pentatitanium trisilicide (P63/mcm), Be atom occupying a Si lattice site (Be_Si), element-rich limits at μi = μi(pure element) or where a vacancy formation energy reaches zero, other compounds neglected by r²SCAN (remark: not checked against measurements) → dissolution energy of Be from bulk Be (Ti-rich) -0.20 eV, dissolution energy of Be from bulk Be (Si-rich) 1.98 eV
substitutional Sb on the Ta site in amorphous Ru50Ta50, site average by RPBE on r2SCAN geometries (remark: not checked against measurements; a learned potential made the glass; only 2 sites gave a value) → substitutional defect formation energy (bulk Sb and bulk Ta reservoirs) 0.76 eV